Computed values

We ran DFT (r2SCAN) on In8Ga (I4/mmm) and found that its ρ_calc is 7.20 g/cm³.

When NbO6Ra2Y (No. 225) is calculated with DFT (r2SCAN), the me* (DOS) is 3.2 m_0, the NC (300 K) is 1.4e+20 cm⁻³, the energy difference between the first and second conduction bands is 0.00 eV, the valence-band hole effective mass is 2.4 m_0, the hole DOS effective mass is 10 m_0 and the effective density of states in the valence band at 300 K is 8e+20 cm⁻³.

We ran DFT (r2SCAN) on IrSi3Th (No. 107) and found that its elastic constant C11 is 218 GPa, its elastic constant C12 is 109 GPa, its elastic constant C13 is 107 GPa, its elastic constant C33 is 246 GPa, its elastic constant C44 is 68.9 GPa and its elastic constant C66 is 73.8 GPa.

When C8H2O3Br2 (P-1) is calculated with r2SCAN+rVV10, the convex hull distance ΔE_hull is 235 meV atom⁻¹, the cohesive energy is 5.46 eV/atom and the ρ_calc is 2.51 g/cm³.

We ran DFT (r2SCAN) on CdO6Pb2U (No. 14) and found that its electron band mass is 25.00 m_0.

When Br8Ca2PbSr (No. 10) is calculated with r2SCAN shifted to the HSE06 gap with spin–orbit coupling, the static refractive index n(0) is 1.88, the high-frequency dielectric constant is 3.55, the index of refraction at 589 nm is 1.95, the optical birefringence (λ → ∞) is 0.026, the Δn at 589 nm is 0.027 and the Abbe number (νd) is 19.

We ran DFT (r2SCAN) on Er2Si2O7 (P21/c) and found that its elastic constant C44 is 68.2 GPa, its elastic constant C55 is 100 GPa, its elastic constant C66 is 91.7 GPa, its elastic constant C15 is -6.9 GPa, its elastic constant C25 is -17.5 GPa and its elastic constant C35 is 36.9 GPa.

We ran DFT (r2SCAN) on AlFrH2 (No. 63) and found that its electric field gradient Vzz at Fr is 13.5 ×10²¹ V/m², its asymmetry parameter of the electric field gradient at Fr is 0.38, its electric field gradient Vzz at Al is 1.30 ×10²¹ V/m², its asymmetry parameter of the electric field gradient at Al is 0.13, its size of the Al NMR quadrupolar coupling CQ is 4.59 MHz and its highest Al NQR frequency is 1.37 MHz.

We ran DFT (r2SCAN) on Sc3PdCu2 (P-3m1) and found that its enthalpy of formation is -0.5 eV/atom.

When Sb3Sn3Y10 (No. 189) is calculated with DFT (r2SCAN), the ρλ product along the least favorable axis is 35.5 ×10⁻¹⁶ Ω m².

We ran DFT (r2SCAN) on Sc4Ga2S (C2/m) and found that its enthalpy of formation is -1.0 eV/atom.

We ran DFT (r2SCAN) on AuCa2Na3O6 (No. 12) and found that its effective hole mass along a direction tilted 3° from the c axis is 2.0 m_0, its mh at 3° to the (100) plane normal is 3.1 m_0 and its hole mass along the b-axis is 16 m_0.

When Br4CdCsIn (No. 11) is calculated with r2SCAN+rVV10, the In 5p orbital occupancy per atom is 0.9, the Br 4p orbital occupancy per atom is 5.6 and the band center ε_4p − E_VBM of occupied Br states is -2.18 eV.

We ran r2SCAN with spin–orbit coupling on perovskite caesium calcium fluoride and found that its electronic band gap at the r2SCAN+SOC level is 8.01 eV.

We ran DFT (r2SCAN) on CO2Ti3 (No. 70) and found that its width of the photon-energy range with hyperbolic dispersion is 0.00 eV and its mean imaginary part of the interband dielectric function from 800 to 2500 nm is 46.

We ran DFT (r2SCAN) on AgF4Sc (No. 14) and found that its enthalpy of formation is -3.2 eV/atom.

We ran r2SCAN shifted to the HSE06 gap on F8K2PbSr (No. 10) and found that its direct-transition absorption onset at α = 1 × 10⁴ cm⁻¹ is 4.13 eV, its computed absorption onset energy minus bandgap is 0.36 eV, its direct-transition absorption onset at α = 10 × 10⁴ cm⁻¹ is 5.51 eV, its direct contribution to the absorption coefficient at 589 nm is 0.00 per μm and its photovoltaic efficiency limit of a 0.5 μm film from direct optical transitions is 0.0 %.

When Mg2Be3(PO4)3(OH)·6H2O (No. 173) is calculated with hybrid DFT (HSE06), the computed smallest direct band-gap energy Eg,dir is 7.43 eV and the computed fundamental gap including spin–orbit effects is 7.43 eV.

When EuHgSn (P63mc) is calculated with DFT (r2SCAN), the plasma frequency ωp is 1.55 eV, the RMS Fermi velocity is 4.36 ×10⁵ m/s, the product of electrical resistivity ρ and carrier mean free path λ is 96.3 ×10⁻¹⁶ Ω m², the minimum plasma energy ħω_p is 1.12 eV, the ωp,max is 1.72 eV and the ρλ product along the best axis is 79.7 ×10⁻¹⁶ Ω m².

We ran DFT (r2SCAN) on CoHf5Zn4 (No. 123) and found that its Hf 5d partial density of states at the Fermi level per eV per Hf atom is 0.96, its Co 3d partial density of states at the Fermi level per eV per Co atom is 0.42 and its Zn 3d partial density of states at the Fermi level per eV per Zn atom is 0.013.

When Au9BaSb2 (No. 166) is calculated with DFT (r2SCAN), the enthalpy of formation is -0.2 eV/atom.

When VZn4Zr (No. 216) is calculated with DFT (r2SCAN), the perceptual lightness L* is 81, the a* value is 1, the b* (CIELAB color) is 1 and the CIELAB chroma C* is 1.

We ran DFT (r2SCAN) on CuSb2 (Pnnm) and found that its Cu 3d partial density of states at the Fermi level per eV per Cu atom is 0.13, its Sb 5s partial density of states at the Fermi level per eV per Sb atom is 0.056 and its Sb 5p partial density of states at the Fermi level per eV per Sb atom is 0.47.

When F8Pb2Re (No. 2) is calculated with r2SCAN+rVV10, the molecular-field ordering temperature is 6.3 K, the Curie-Weiss temperature θCW is -6.8 K, the magnon bandwidth is 1.2 meV, the spin-wave velocity along the fastest direction is 0.75 km/s and the minimum spin-wave velocity is 0.09 km/s.